crystal & symmetry & system & method & remark & result \\
\hline
AuIrF6 & P-1 & 193Ir Mössbauer spectrum & r2SCAN & - & Mössbauer quadrupole splitting of iridium -4.66 mm/s; principal EFG component V_zz at the Ir site -27.3 ×10²¹ V/m²; quadrupole asymmetry parameter for iridium 0.82 \\
O4VW & Cmcm, no. 63 & - & r2SCAN+U & - & V spin moment magnitude (with SOC) 1.54 Bohr magnetons; W spin moment magnitude (with SOC) 0.47 Bohr magnetons; net μ_spin (SOC) 2.98 μB per formula unit \\
AsBrHg2 & Pmma, no. 51 & - & r2SCAN+rVV10 shifted to the HSE06 gap & - & direct-transition absorption coefficient α(589 nm) 12 per μm \\
Sr2GeTe2S2 & P21/m & holes & r2SCAN+SOC & The undoped crystal's own electrons and holes change the coefficient by 10 μV/K or more up to 10¹⁸ per cm³ at 600 K and up to 10¹⁹ at 900 K, and the second set's often at heavier doping and lower temperature too. Those values hang on the gap, and on giving electrons and holes the same relaxation time. r2SCAN usually makes a gap too narrow. HSE06 gives these bands a gap of 0.99 eV & thermopower at 600 K for a doping level of 1e+21 cm⁻³ 43 μV/K \\
C8H16HgN6S2 & C2/c, no. 15 & - & r2SCAN+rVV10 & - & principal EFG component V_zz at the Hg site -68.2 ×10²¹ V/m²; quadrupole asymmetry parameter for mercury 0.24; magnitude of e²qQ/h at the Hg site 638 MHz; highest pure quadrupole resonance frequency of mercury 322 MHz \\
Au2MgZn2Zr & P-3m1, no. 164 & - & r2SCAN & - & principal EFG component V_zz at the Au site 31.1 ×10²¹ V/m²; quadrupole asymmetry parameter for gold 0.00; magnitude of e²qQ/h at the Au site 412 MHz; highest pure quadrupole resonance frequency of gold 206 MHz \\
TaAuAl2 & P4/mmm & 197Au Mössbauer spectrum & r2SCAN & - & Mössbauer quadrupole splitting of gold 3.09 mm/s; principal EFG component V_zz at the Au site 29.2 ×10²¹ V/m²; quadrupole asymmetry parameter for gold 0.00 \\
Al10B12Ba8O41 & P-1, no. 2 & La_Ba center, 2i site, fractional coordinates 0.3, 0.93, 0.85, growth regime where this defect forms most readily & r2SCAN with HSE06 band edges & further charges may be stable & ΔH_f (E_F = E_VBM + E_g/2) -0.38 eV \\
AuF6Fe & R-3, no. 148 & - & r2SCAN+U & - & principal EFG component V_zz at the Au site -0.99 ×10²¹ V/m²; quadrupole asymmetry parameter for gold 0.00; magnitude of e²qQ/h at the Au site 13.1 MHz; highest pure quadrupole resonance frequency of gold 6.53 MHz \\
ZrNbMn4 & C2/m & - & r2SCAN & - & energy above hull (E_hull) 14 meV atom⁻¹ \\
FeIr9Ti2 & P4/mmm, no. 123 & - & r2SCAN+SOC & - & MAE density -5.39 MJ/m³; magnetic anisotropy ΔE -5.7 meV per magnetic atom \\
GeSeY & P4/nmm, no. 129 & - & r2SCAN & - & T_lum (film thickness 10 nm) 50 % \\
magnesium niobate & Pbcn, no. 60 & - & r2SCAN with HSE06 band edges & - & p-type pinning energy E_pin(p) − E_VBM 2.13 eV \\
AsAuBa & P6_3/mmc, no. 194 & - & r2SCAN+SOC & The undoped crystal's own electrons and holes change the coefficient by 10 μV/K or more up to 10²⁰ per cm³ at 300 K, up to 10²⁰ at 600 K and up to 10²⁰ at 900 K, and the second set's often at heavier doping and lower temperature too. Those values, of which some even have their sign reversed, hang on the overlap, and on giving electrons and holes the same relaxation time. r2SCAN can close a real gap & Seebeck coefficient S_c of the undoped material at 600 K 2 μV/K; Seebeck coefficient S_c of the undoped material at 900 K -53 μV/K \\
C4La3Mg & C2/m, no. 12 & - & r2SCAN & - & A_U 0.78 \\
Al2MgSr8 & Immm, no. 71 & - & r2SCAN & - & principal EFG component V_zz at the Mg site 1.46 ×10²¹ V/m²; quadrupole asymmetry parameter for magnesium 0.65; magnitude of e²qQ/h at the Mg site 7.04 MHz; highest pure quadrupole resonance frequency of magnesium 1.97 MHz; principal EFG component V_zz at the Al site -1.40 ×10²¹ V/m²; quadrupole asymmetry parameter for aluminum 0.29 \\
orthorhombic rubidium ferrite & - & - & r2SCAN & - & width of the magnon spectrum 176 meV; maximum magnon velocity v_max 55 km/s \\
Cs3NaOs2O9 & P63/mmc & - & r2SCAN shifted to the HSE06 gap & - & optical constant n at 589 nm 1.56 \\
Cr3GaLi4O8 & P2/m, no. 10 & - & r2SCAN & - & AFM–PM transition temperature T_N 62 K; T_MF 158 K; min. magnon speed 1.5 km/s \\
Ir2MgSn & P4/mmm, no. 123 & 193Ir Mössbauer effect & r2SCAN & - & Mössbauer quadrupole splitting of iridium 2.85 mm/s; principal EFG component V_zz at the Ir site 17.6 ×10²¹ V/m²; quadrupole asymmetry parameter for iridium 0.54 \\
Ni2Pd9Zn & P4/mmm, no. 123 & - & r2SCAN & - & energy above hull (E_hull) 42 meV atom⁻¹; density of states at the Fermi level 1.02 per eV per atom; bare linear specific-heat coefficient γ_b 28.9 mJ/(mol K²) \\
Cu2GaRuO4 & P-3m1 & - & r2SCAN & - & energy above hull (E_hull) 69 meV atom⁻¹; cohesive energy 4.67 eV per atom; D_calc 6.71 g/cm3 \\
Cu2GeHgS2Se2 & Fmm2, no. 42 & - & r2SCAN & - & one-dimensional r.m.s. amplitude of vibration of copper atoms at 298 K 0.135 Å; one-dimensional r.m.s. amplitude of vibration of mercury atoms at 298 K 0.151 Å; one-dimensional r.m.s. amplitude of vibration of germanium atoms at 298 K 0.093 Å; one-dimensional r.m.s. amplitude of vibration of selenium atoms at 298 K 0.104 Å; one-dimensional r.m.s. amplitude of vibration of sulfur atoms at 298 K 0.103 Å \\
Cu8SiSe6 & Pmn21 & P on Si's site & HSE06 & By its imaginary polar vibration the perfect crystal would distort at 0 K, and these numbers are for the undistorted form & (+/−) transition level above the valence band 1.13 eV; (+/−) transition level below the conduction band 0.16 eV \\